Compound  Symmetry  Case  Theory  Result
Pd0.254Co0.746  Fm-3m  random alloy  r2SCAN  mean nearest-neighbour Pd–Pd distance 2.64 Å; mean separation between nearest-neighbor palladium and cobalt atoms 2.61 Å; mean nearest-neighbour Co–Co distance 2.54 Å
Nb3Te0.25Sn0.75  Pm-3n  statistically disordered mixed crystal  r2SCAN  mean separation between nearest-neighbor niobium and tellurium atoms 2.95 Å; mean separation between nearest-neighbor niobium and tin atoms 2.96 Å
BaZr0.095Sn0.905O3  Pm-3m  random alloy  r2SCAN  mean separation between nearest-neighbor zirconium and oxygen atoms 2.09 Å; mean separation between nearest-neighbor tin and oxygen atoms 2.07 Å
Mo0.048Sn0.952S2  P-3m1  statistically disordered mixed crystal  r2SCAN+rVV10  mean separation between nearest-neighbor tin and sulfur atoms 2.57 Å; mean separation between nearest-neighbor molybdenum and sulfur atoms 2.47 Å
FeCo0.233Si0.767  Pm-3m  random alloy  r2SCAN  mean separation between nearest-neighbor iron and cobalt atoms 2.41 Å; mean separation between nearest-neighbor iron and silicon atoms 2.38 Å
Re0.25Co0.75  P6_3/mmc  statistically disordered mixed crystal  r2SCAN  mean nearest-neighbour Co–Co distance 2.53 Å; mean separation between nearest-neighbor cobalt and rhenium atoms 2.57 Å; mean nearest-neighbour Re–Re distance 2.62 Å
MnCaSiO4  Pnma  random alloy  r2SCAN+U  mean separation between nearest-neighbor manganese and oxygen atoms 2.25 Å; mean separation between nearest-neighbor calcium and oxygen atoms 2.34 Å
Zr0.25Fe0.75Pt3  Pm-3m  statistically disordered mixed crystal  r2SCAN  mean separation between nearest-neighbor iron and platinum atoms 2.76 Å; mean separation between nearest-neighbor zirconium and platinum atoms 2.80 Å
LuMn0.75Ni0.25O3  P2_1/c  statistically disordered mixed crystal  r2SCAN+U  mean separation between nearest-neighbor nickel and oxygen atoms 2.05 Å; mean separation between nearest-neighbor manganese and oxygen atoms 1.98 Å
YMn0.5Ti0.5O3  Pnma  statistically disordered mixed crystal  r2SCAN+U  mean separation between nearest-neighbor titanium and oxygen atoms 1.99 Å; mean separation between nearest-neighbor manganese and oxygen atoms 2.15 Å
Ta2V0.917Mg0.083O6  P4_2/mnm  statistically disordered mixed crystal  r2SCAN+U  mean separation between nearest-neighbor vanadium and oxygen atoms 2.12 Å; mean separation between nearest-neighbor magnesium and oxygen atoms 2.10 Å
CoZr0.767Ga0.233  Pm-3m  statistically disordered mixed crystal  r2SCAN  mean separation between nearest-neighbor cobalt and gallium atoms 2.69 Å; mean separation between nearest-neighbor cobalt and zirconium atoms 2.72 Å
Ga0.967B0.033P  P63mc  random alloy  r2SCAN  mean separation between nearest-neighbor gallium and phosphorus atoms 2.36 Å; mean separation between nearest-neighbor boron and phosphorus atoms 2.06 Å
Cu3As0.5Fe0.5S4  I-42m  random alloy  r2SCAN  mean separation between nearest-neighbor arsenic and sulfur atoms 2.26 Å; mean separation between nearest-neighbor iron and sulfur atoms 2.24 Å
Ta5Si0.75Ge2.25  I4/mcm  statistically disordered mixed crystal  r2SCAN  mean separation between nearest-neighbor tantalum and silicon atoms 2.68 Å; mean separation between nearest-neighbor tantalum and germanium atoms 2.71 Å; mean separation between nearest-neighbor silicon and germanium atoms 2.48 Å; mean nearest-neighbour Ge–Ge distance 2.53 Å
Zn0.25Ni0.75WO4  P2/c  statistically disordered mixed crystal  r2SCAN+U  mean separation between nearest-neighbor nickel and oxygen atoms 2.07 Å; mean separation between nearest-neighbor zinc and oxygen atoms 2.09 Å